First-principles data

a-InGaZnO4 cooled at a rate of 270 × 10¹² K/s, O atom (bonded to 1 In and 3 Zn; 2.66 Å from the defect) at an O vacancy holding two H (charge 0; as two H on metals; the missing O was bonded to 2 In and 1 Ga; nearest metals Ga at 1.8 Å, In at 2.3 Å, Zn at 2.8 Å, In at 2.9 Å and Zn at 3.5 Å) by DFT-r2SCAN (remark: not checked against measurements; a learned potential made the glass; includes a lasting rearrangement of the glass; with the core hole its sign may differ) => initial-state O 1s binding-energy shift (relative to its element's mean in the defect-free film) -0.51 eV, initial-state O 1s binding-energy shift (relative to the same atom without the defect) -0.46 eV